{"formula": "film of In(101) [I4/mmm] on Ta₂AlC(0001) [P6₃/mmc]", "xc": "r2SCAN+rVV10", "work of separation [J/m2]": 3.24, "closest atomic contact across the interface [Å]": 2.93, "Φ(In) − Φ(Ta₂AlC) [eV]": -1.19}
{"formula": "Mo₃B₂(100) [P4/mbm]/MgV₂O₆(001) [C2/m]", "xc": "r2SCAN+rVV10 with HSE06 band edges", "remark": "this method failed a lab check: a barrier's change between two metals on one substrate", "n-type Schottky barrier height [eV]": 0.682, "p-type Schottky barrier height [eV]": 3.30}
{"formula": "PbSb2O6-type strontium metaantimonate", "sg": "P3̄1m", "xc": "r2SCAN", "formation energy from the elements [eV per atom]": -2.08}
{"formula": "ZnTe(110) [F4̄3m] covered by KSnAs(101̄0) [P6₃mc]", "xc": "r2SCAN+rVV10 with HSE06 band edges", "VBM of KSnAs relative to ZnTe [eV]": 1.55, "CBM of KSnAs relative to ZnTe [eV]": 0.382}
{"formula": "film of ZnTe(110) [F4̄3m] on CuInSe₂(110) [I4̄2d]", "xc": "r2SCAN+rVV10", "work of separation [J/m2]": 0.966, "closest atomic contact across the interface [Å]": 2.42, "interfacial dipole [eV]": -0.161}
{"formula": "vertical MgCl₂/Cu₂WS₄ heterostructure of monolayers", "xc": "r2SCAN+rVV10 with HSE06 band edges", "CBM of MgCl₂ relative to Cu₂WS₄ [eV]": 2.13}
{"formula": "film of Ru(0001) [P6₃/mmc] on Mo₂C(010) [Pbcn]", "xc": "r2SCAN+rVV10", "work of separation [J/m2]": 5.12, "closest atomic contact across the interface [Å]": 2.07, "Φ(Ru) − Φ(Mo₂C) [eV]": 0.749}
{"formula": "film of GaSb(110) [F4̄3m] on LiF(100) [Fm3̄m], coincidence cell 2", "xc": "r2SCAN+rVV10", "work of separation [J/m2]": 0.165, "closest atomic contact across the interface [Å]": 3.25, "interfacial dipole [eV]": 0.132}
{"formula": "film of Nb(110) [Im3̄m] on GaSb(110) [F4̄3m]", "xc": "r2SCAN+rVV10", "remark": "this method failed a lab check: work of separation", "work of separation [J/m2]": 2.39}
{"formula": "film of HfO₂(110) [Pca2₁] on Cu₂GeS₃(010) [Cc]", "xc": "r2SCAN+rVV10", "work of separation [J/m2]": 1.41, "closest atomic contact across the interface [Å]": 1.84, "interfacial dipole [eV]": -1.74}
{"formula": "F-43m HoAuSn(110) on I-42d CuGaS2(101)", "xc": "r2SCAN+rVV10 with HSE06 band edges", "remark": "4f levels left out", "VBM of HoAuSn relative to CuGaS₂ [eV]": 1.23, "CBM of HoAuSn relative to CuGaS₂ [eV]": -0.910}
{"formula": "ScPt(110) [Pm3̄m]/CeO₂(111) [Fm3̄m]", "xc": "r2SCAN+rVV10 with HSE06 band edges", "remark": "this method failed a lab check: a barrier's change between two metals on one substrate", "n-type Schottky barrier height [eV]": 0.742, "p-type Schottky barrier height [eV]": 2.74}
{"formula": "film of CaZrO₃(100) [Pnma] on CaF₂(110) [Fm3̄m], coincidence cell 2", "xc": "r2SCAN+rVV10", "work of separation [J/m2]": 1.07, "closest atomic contact across the interface [Å]": 2.16, "interfacial dipole [eV]": 1.74}
{"formula": "film of Au(111) [Fm3̄m] on Y₃TaO₇(110) [C222₁]", "xc": "r2SCAN+rVV10", "remark": "this method failed a lab check: work of separation", "work of separation [J/m2]": 0.915}
{"formula": "MoSe₂(0001) [P6₃/mmc] covered by MgF₂(101) [P4₂/mnm]", "xc": "r2SCAN+rVV10 with HSE06 band edges", "VBM of MgF₂ relative to MoSe₂ [eV]": -5.22, "CBM of MgF₂ relative to MoSe₂ [eV]": 3.01}
{"formula": "Ge/Ga₀.₈₇₅Al₀.₁₂₅As heterostructure, (110) orientation, at the in-plane lattice constant of Ge", "xc": "HSE06 with spin–orbit coupling", "VBM of Ge relative to Ga0.875Al0.125As [eV]": 0.673, "calculated bandgap of Ge [eV]": 0.716, "calculated bandgap of Ga0.875Al0.125As [eV]": 1.44}
{"formula": "film of BaWO₄(001) [I4₁/a] on CdF₂(110) [Fm3̄m]", "xc": "r2SCAN+rVV10", "work of separation [J/m2]": 0.765, "closest atomic contact across the interface [Å]": 2.18, "interfacial dipole [eV]": 0.913}
{"formula": "Sb₂S₃(100) [Pnma] covered by CdS(100) [F4̄3m]", "xc": "r2SCAN+rVV10 with HSE06 band edges", "VBM of CdS relative to Sb₂S₃ [eV]": 0.146, "CBM of CdS relative to Sb₂S₃ [eV]": 0.471}
{"formula": "Fm-3m Rb2S(110) on Pnma CsPbBr3(010)", "xc": "r2SCAN+rVV10 with HSE06 band edges", "VBM of Rb₂S relative to CsPbBr₃ [eV]": -0.186, "CBM of Rb₂S relative to CsPbBr₃ [eV]": 1.11}
{"formula": "film of HfS₃(001) [P2₁/m] on Tm₂O₃(110) [Ia3̄]", "xc": "r2SCAN+rVV10", "work of separation [J/m2]": 0.530, "closest atomic contact across the interface [Å]": 2.96, "interfacial dipole [eV]": -0.0612}
{"formula": "film of ThP(100) [Fm3̄m] on ZnSe(110) [F4̄3m]", "xc": "r2SCAN+rVV10", "closest atomic contact across the interface [Å]": 2.55, "interfacial dipole [eV]": -1.27}
{"formula": "monolayer MoTe2 on Au(111)", "xc": "r2SCAN+rVV10 with HSE06 band edges", "remark": "this method failed a lab check: a barrier's change between two contacts, against spectra", "n-type Schottky barrier height [eV]": 0.623, "p-type Schottky barrier height [eV]": 0.753}
{"formula": "Ga₀.₁₈₇₅Al₀.₈₁₂₅N/Ga₀.₉₃₇₅Al₀.₀₆₂₅N heterostructure, (0001) orientation, at the in-plane lattice constant of GaN", "xc": "HSE06 with spin–orbit coupling", "remark": "this method failed a lab check: barrier for holes", "VBM of Ga0.1875Al0.8125N relative to Ga0.9375Al0.0625N [eV]": -0.385}
{"formula": "Zn₂SnS₄", "sg": "I4̄2m", "xc": "r2SCAN", "total magnetic moment per atom [μB per atom]": 0.00}
{"formula": "vertical BN/ZrSe₃ heterostructure of monolayers", "xc": "r2SCAN+rVV10", "E_b [meV/Å^2]": 15.7, "interlayer distance d [Å]": 3.51, "interfacial dipole [eV]": -0.111}
{"formula": "film of TiAl(110) [P4/mmm] on TiNiSn(110) [F4̄3m]", "xc": "r2SCAN+rVV10", "closest atomic contact across the interface [Å]": 2.42, "interfacial dipole [eV]": -0.130}
{"formula": "monolayer WSSe (Se side down) on Au(110)", "xc": "r2SCAN+rVV10 with HSE06 band edges", "remark": "this method failed a lab check: a barrier's change between two contacts, against spectra", "n-type Schottky barrier height [eV]": 0.912, "p-type Schottky barrier height [eV]": 1.02}
{"formula": "monolayer WSi2N4 on Pd(111)", "xc": "r2SCAN+rVV10 with HSE06 band edges", "remark": "this method failed a lab check: a barrier's change between two contacts, against spectra", "n-type Schottky barrier height [eV]": 1.32, "p-type Schottky barrier height [eV]": 1.38}
{"formula": "RbAlF₄(100) [P4/mbm] covered by SrCaSi(101) [Pnma]", "xc": "r2SCAN+rVV10 with HSE06 band edges", "VBM of SrCaSi relative to RbAlF₄ [eV]": 7.76, "CBM of SrCaSi relative to RbAlF₄ [eV]": -1.05}
{"formula": "film of AgAlSe₂(101) [I4̄2d] on LaOF(101) [P4/nmm], coincidence cell 2", "xc": "r2SCAN+rVV10", "work of separation [J/m2]": 0.731, "closest atomic contact across the interface [Å]": 1.72, "interfacial dipole [eV]": 1.02}
{"formula": "Ga0.8125Al0.1875N/Ga0.1875Al0.8125N heterostructure, (0001) orientation, at the in-plane lattice constant of Ga0.8125Al0.1875N", "xc": "HSE06 with spin–orbit coupling", "remark": "this method failed a lab check: barrier for holes", "VBM of Ga0.8125Al0.1875N relative to Ga0.1875Al0.8125N [eV]": 0.348}
{"formula": "PtSeTe on WSeS", "xc": "r2SCAN+rVV10", "E_b [meV/Å^2]": 16.0, "interlayer distance d [Å]": 3.63, "interfacial dipole [eV]": -0.107}